First-principles data

- scheelite-type KReO₄: r2SCAN+rVV10 calculated band gap E_g 4.5 eV
- YbBr2 (Fm-3m): DFT-r2SCAN calculated band gap E_g 0.9 eV
- monoclinic Cu₂HgSiTe₂Se₂ (C2, No. 5): DFT-HSE06 calculated band gap E_g 0.8 eV
- Ag2ZnSnS4 (I-42m): DFT-HSE06 calculated band gap E_g 1.4 eV
- monoclinic Mg₂CdSe₃ (Cc, No. 9): an optimally tuned hybrid with spin-orbit coupling calculated band gap E_g 3.6 eV
- t-HfO₂: DFT-HSE06 calculated band gap E_g 6.4 eV; vs experimental value: HfO2 (phase not stated): band gap = 6.0 eV (gate oxide)
- trigonal GeSb₄S₇ (P3̄m1, No. 164): HSE06+D3 calculated band gap E_g 0.6 eV
- rhombohedral Sc₄CP₂ (R3̄m, No. 166): DFT-r2SCAN calculated band gap E_g 0.0 eV
- Be2SnGeAs4 (I-4): DFT-HSE06 calculated band gap E_g 1.3 eV
- monoclinic La₂HgS₄ (C2/m, No. 12): DFT-HSE06 calculated band gap E_g 3.1 eV
- monoclinic Ca₄ZnFe₃Si₈O₂₄ (P2, No. 3): DFT-r2SCAN calculated band gap E_g 1.2 eV
- tetragonal RbAg₂AsO₄ (I4̄2m, No. 121): DFT-HSE06 calculated band gap E_g 2.1 eV
- hexagonal CsMnH₃ (P6₃/mmc, No. 194): DFT-HSE06 calculated band gap E_g 2.6 eV
- Mg2SiSe4 (Pnma): DFT-HSE06 calculated band gap E_g 3.1 eV
- CrB-type ZrAl (Cmcm): r2SCAN+rVV10 calculated band gap E_g 0.0 eV; vs experimental value: band gap = 0 eV (metallic, no gap)
- tetragonal BaAu₃Sn₄ (P4/mmm, No. 123): r2SCAN+rVV10 calculated band gap E_g 0.0 eV